Computed values

1. zinc-blende InP [F-43m], Sb on In's site, in its lowest form at each charge: DD-r2SCAN relaxation volume at charge +2, Fermi level at the top of the valence band 5.9 Å^3, relaxation volume of the defect with charge +2, electron chemical potential at the CBM 34.0 Å^3, strain derivative of the defect formation energy, dE_f/dε, for biaxial tension in the (001) plane, q = +2, EF at the VBM -24 meV/%, strain coefficient of the formation energy for uniaxial stress along [110], tension positive, charge state q = +2, EF = VBM -12 meV/%
2. ordered Hf0.5Zr0.5O2 [Pc], complex of Hf-site Ga and the H interstitial, an ordered alloy, in its lowest form at each charge: r2SCAN (remark: not checked against measurements) V_rel (q = 0) 1.2 Å^3, strain derivative of the formation energy in charge state 0 under tensile biaxial strain in the (001) plane 1 meV/%, strain coefficient of the formation energy for uniaxial stress along [100], tension positive, charge state q = 0 -58 meV/%
3. 4H-SiC, complex of Si-site Ga and the F interstitial, in its lowest form at each charge: HSE06 (remark: the pair may not be bound; not checked against measurements) relaxation volume at charge -2, Fermi level at the top of the valence band 13.5 Å^3, relaxation volume of the defect with charge -2, electron chemical potential at the CBM 12.8 Å^3, strain derivative of the defect formation energy, dE_f/dε, for biaxial tension in the (001) plane, q = -2, EF at the VBM -286 meV/%, minimum ∂E_form/∂ε over orientations, uniaxial tension along [100] with lateral relaxation, charge state -2, Fermi level at Ev -123 meV/%, max ∂E_form/∂ε for [100] uniaxial stress, tension positive, maximum taken over orientations, charge state q = -2, εF = VBM -109 meV/%
4. cubic Y2O3, K interstitial, in the lowest form on its migration path: HSE06 (remark: not checked against measurements) relaxation volume at charge +1, Fermi level at the top of the valence band 13.9 Å^3, relaxation volume of the defect with charge +1, electron chemical potential at the CBM 18.6 Å^3